Computed values

[r2SCAN+rVV10] cesium lead iodide (space group Cmcm): ρ_calc = 5.33 g/cm^3, energy relative to competing phases = 14 meV/atom, cohesive energy = 2.83 eV/atom
[DFT (r2SCAN)] ScSiB3O8 (space group P2_1/c): ρ_calc = 3.33 g/cm^3
[DFT (r2SCAN)] Na2SiTe4 (space group P-1): ρ_calc = 3.77 g/cm^3, energy relative to competing phases = 34 meV/atom, cohesive energy = 2.83 eV/atom
[r2SCAN+rVV10] Cs3AuCN2 (space group Pmmm): ρ_calc = 5.04 g/cm^3, energy relative to competing phases = 24 meV/atom, cohesive energy = 3.86 eV/atom
[DFT (r2SCAN)] D03 tricopper antimonide: ρ_calc = 8.84 g/cm^3, energy relative to competing phases = 210 meV/atom, cohesive energy = 3.35 eV/atom, DOS at the Fermi level = 0.26 per eV per atom
[DFT (r2SCAN)] Be2IrSi (space group Pmmn): ρ_calc = 8.89 g/cm^3, energy relative to competing phases = 170 meV/atom, cohesive energy = 5.20 eV/atom, DOS at the Fermi level = 0.24 per eV per atom
[DFT (r2SCAN)] Ba3SrPb3Si (space group Imm2): ρ_calc = 6.27 g/cm^3, energy relative to competing phases = 53 meV/atom, cohesive energy = 3.31 eV/atom, DOS at the Fermi level = 0.28 per eV per atom
[DFT (r2SCAN)] BeNi3Mg2 (space group R-3m): ρ_calc = 5.27 g/cm^3, energy relative to competing phases = 30 meV/atom, cohesive energy = 3.75 eV/atom, DOS at the Fermi level = 0.57 per eV per atom
[DFT (r2SCAN)] Ni3YKAs3O (space group P4/mmm): ρ_calc = 5.59 g/cm^3, energy relative to competing phases = 19 meV/atom, cohesive energy = 4.52 eV/atom, DOS at the Fermi level = 0.47 per eV per atom
[DFT (PBE)] PtRe3 (space group P6_3/mmc): ρ_calc = 20.93 g/cm^3, cohesive energy = 7.51 eV/atom, DOS at the Fermi level = 0.29 per eV per atom
[r2SCAN+rVV10] lanthanum oxytelluride (space group I4/mmm): ρ_calc = 6.57 g/cm^3, energy relative to competing phases = -220 meV/atom, cohesive energy = 6.67 eV/atom
[r2SCAN+D4] hexagonal Li3Sb (space group P63/mmc): ρ_calc = 3.20 g/cm^3, energy relative to competing phases = 133 meV/atom, DOS at the Fermi level = 0.10 per eV per atom; vs measured: density 2.96 g/cm³ (hexagonal, calculated density)